Computed values

According to PBE0-D3(BJ)//ωB97X-D3(BJ), electron-impact cracking of GeBr4 gas to GeBr3⁺ + Br + 2e⁻ (remark: not checked against measurements) has a thermochemical threshold at 0 K of 11.16 eV.
At the RPBE//r2SCAN+rVV10 level, the reaction HF(g) → HF(surface, split or whole) on Si0.5Ge0.5(100)-(2×1) with one H per dimer atom, after adsorption of 0.8 HF per nm² (1.23 nm² supercell) (remark: r2SCAN+rVV10 missed its lab check on metals; a rebuilt layer, which a real surface needn't reach; one random arrangement of the alloy) shows a mean reaction energy between zero coverage and this coverage of -0.68 eV.
At the HSE06 level, gallium-site magnesium in β-Ga2O3 (Wyckoff position 4i, 6-fold coordinated by O at 2.00 Å on average, Δμ_i = 0 for all elements (elemental references)) (remark: a lower state may be missing; not checked against measurements) shows a formation energy (E_F = E_g/2) of -0.42 eV, a most stable charge state with the Fermi level at midgap of -1 e, a formation energy in the +1 charge state with the Fermi level at the valence band maximum of 0.44 eV, a formation energy in the 0 charge state with the Fermi level at the valence band maximum of 0.90 eV and a formation energy in the -1 charge state with the Fermi level at the valence band maximum of 1.69 eV.
At the HSE06 on r2SCAN+rVV10 geometries level, Pca2₁ Hf0.5Zr0.5O2 with 12.5% Ce on the cation sites (no applied stress, one quasirandom Hf14Zr14Ce4O64 supercell, lowest-energy route found for polarity inversion of 32 f.u., path unconstrained) (remark: not checked against measurements; may be too low; the saddle is unconfirmed) shows a ferroelectric switching barrier of 37.6 meV per formula unit.
At the HSE06 (partly with r2SCAN force constants) + T-matrix and Boltzmann transport level, indium-site vanadium in zinc indium gallium oxide ZnInGaO4 (R3m, rhombohedral) (modeled as ordered, 1 x 10^20 defects per cm^3 of charge +2, ignoring phonon scattering by free carriers, mean over all directions) (remark: the same calculation in r2SCAN missed its lab check on dopants that give free carriers; the change in the bonds probably reaches beyond the atoms calculated; the real, disordered material conducts heat much less well) shows a phonon thermal conductivity at room temperature with the defect's mass mismatch but unchanged force constants of 24.2 W m⁻¹ K⁻¹.
According to PBE0-D3(BJ)//ωB97X-D3(BJ), the electron-capture-induced dissociation of vapor-phase Sb(SiH3) into SiH3 and Sb⁻ (remark: not checked against measurements) has a thermochemical threshold at 0 K of 1.18 eV.
According to transition-state theory on optB88-vdW//r2SCAN+rVV10, the reaction O-H* + HfCl4 → O-HfCl3* + HCl at a full inhibitor layer of aniline (bound by aniline + OH* → C6H6N* + H2O; 4.2 per nm²), less one molecule per cell, on Cu2O(100) model of the Cu native oxide, with 5.6 bridging OH sites per nm² (at a gas pressure of 10 Pa, in a 1.43 nm² simulation cell) (remark: not checked against measurements; with estimated vibrations) has a k_B T² d ln k/dT for the reaction from the adsorbed state at 250 °C of 0.72 eV, a lg(k/s⁻¹) for the reaction starting from the adsorbed state, 250 °C of 6.1, a log10 of the reverse rate constant in s⁻¹ at 250 °C of 11.0 and a log10 γ (γ = reaction probability per collision) at 250 °C of -0.1.
At the TASK level, a V_O centre in the near-interface region of the SiO2/4H-SiC(11-20) system (interface 2, depth 4.7 Å into a-SiO2, 2 silicon neighbors) (remark: one site in one model; not converged with the cell's size; the same calculation in HSE06 missed its lab check) shows a defect level (+2/0) above E_V of 4H-SiC of 0.43 eV.
According to transition-state theory on optB88-vdW//r2SCAN+rVV10, bis(acetylacetonato)dicarbonylruthenium adsorbed on a full inhibitor layer of (dimethylamino)trimethylsilane (bound by SiMe3(NMe2) + H* → SiC3H9* + C2H7N; 2.8 per nm²), less one molecule per cell, on a-SiO2 with a surface OH coverage of 4.1 per nm² (at a gas pressure of 10 Pa, in a 1.45 nm² simulation cell) (remark: not checked against measurements; crowded by its periodic images; one patch of a glass that a learned potential made; the slab has a lower form; with estimated vibrations) has a log10 θ_mol,eq (fractional, non-reactive) at 250 °C of -6.1.
According to ωB97M-V//ωB97X-D3(BJ), the homogeneous gas-phase silylation step B(CH3)3 + SiH4 → CH3B(CH3)SiH3 + CH4 has an Eckart tunnelling correction κ for the highest-energy TS at 100 °C of 2, an Eckart tunnelling correction κ for the highest-energy TS at 200 °C of 1.5, an Eckart tunnelling correction κ for the highest-energy TS at 300 °C of 1.3 and an Eckart tunnelling correction κ for the highest-energy TS at 400 °C of 1.2.
At the PW6B95-D3(BJ)//ωB97X-D3(BJ) level, the insertion TiF4(g) + SiF2(g) → Ti(SiF3)F3(g) (remark: the same calculation in ωB97M-V missed its lab check on transition metals' reaction enthalpies) shows an enthalpy of reaction at 298 K of -77.1 kJ/mol.
According to r2SCAN-D4/SMD//B3LYP-D4 with 12 explicit outer waters, the aqueous equilibrium [Zr(OH)2(H2O)6]²⁺ + NO3⁻ + H⁺ ⇌ [Zr(NO3)(OH)(H2O)5]²⁺ + 2 H2O (ligand, in any protonation state: nitrate) (remark: not checked against measurements, and ωB97M-V/SMD's mean absolute error on binding constants is 1.8 log units) has a decadic logarithm of K_eq at 25 °C of 2.0.
According to r2SCAN+rVV10, polar orthorhombic (Pca21) Hf0.5Zr0.5O2 with Sc on 6.25% of the cation sites and compensating vacancies on 1.56% of the O sites (clamped to the polar phase's (111) plane at +1% biaxial strain, in its own lowest orientation, one quasi-random Hf15Zr15Sc2O63 cell) has a V per cation of 33.89 Å^3 and a (σ_xx + σ_yy)/2 with z along the plane normal, tensile positive of 3.5 GPa.
According to PBEsol, randomly placed Ni atoms on Al sites in Ni2Al3 (P-3m1) (3.0 per 100 lattice sites, or 5% of the Al sites) has a density ρ of 5.04 g cm⁻³ and a volume dilatation referred to a perfect lattice of as many sites (uncertain by no less than 0.5 percentage points) of -0.5 %.
At the r2SCAN+rVV10 level, the reaction SbH3(g) → SbH2* + H* (dissociative adsorption) at neighbouring atoms of two dimers in one row (bare Ge and bare Ge) on clean Ge(001)-(2×1) (2.56 nm² supercell) (remark: not checked against measurements) shows a binding energy before reaction (negative if bound) of -0.83 eV and a product energy referenced to the separated reactants of -1.75 eV.
According to RPBE//rev-vdW-DF2, the reaction HCOOH* → HCO* + OH* on Mo(110) precovered with 1.7 PhEt per nm² (1.75 nm² cell, PhEt: ethylbenzene) (remark: not checked against measurements; the search may have missed a lower arrangement of the layer) has a reaction energy E_rxn, non-interacting separate adsorbates of -1.25 eV.